Simulation summary

1. ordered GaTe₀.₇₅Se₀.₂₅ (No. 156): HSE06+D3 calculated energy gap 1.10 eV
2. Cu₃Ir (No. 187): GGA-PBEsol calculated energy gap 0.00 eV
3. TlSrSCl (No. 160): optPBE-vdW calculated energy gap 2.76 eV
4. Mn2OsSi (Pmmm), +2.4% biaxial strain in the (100) plane, other dimensions held: GGA-PBEsol (remark: doubtful) calculated energy gap 0.00 eV
5. Zn₄CaSe₄Te (No. 44), +1.5% shear strain between [100] and [010]: DFT-LDA calculated energy gap 1.08 eV
6. ZnMg₃RbPAs₂ (No. 25), on the lattice of CsMg3ZnPAs2: SCAN0 calculated energy gap 2.67 eV
7. CdMg₅O₆ (No. 187): PBE0-1/3 calculated energy gap 4.70 eV
8. LiCsTeCl₆ (No. 149), at 6 GPa: revPBE0 calculated energy gap 3.68 eV
9. GaMnV (No. 107), -0.75% uniaxial strain along [001]: DFT-LDA calculated energy gap 0.00 eV
10. ordered Mg₁.₅Zn₀.₅GeO₄ (No. 164): GGA-PBEsol calculated energy gap 2.82 eV
11. ordered RbAl₀.₇₅Ga₀.₂₅Si₀.₅Ge₀.₅ (No. 44): GW (G₀W₀@r2SCAN) calculated energy gap 0.40 eV
12. Ga4Al3PAs6 (R3m), +1.5% uniaxial strain along [0001]: rSCAN calculated energy gap 1.25 eV
13. SnLaNaO₄ (No. 129): HSE calculated energy gap 3.82 eV
14. ordered In₀.₅Al₀.₂₅Ga₀.₂₅P₀.₅Sb₀.₅ (No. 8): HSE calculated energy gap 0.99 eV
15. V₂W₄CN (No. 164): AM05 calculated energy gap 0.00 eV
16. TiVCN (No. 160), at 2.5 GPa: AM05 calculated energy gap 0.00 eV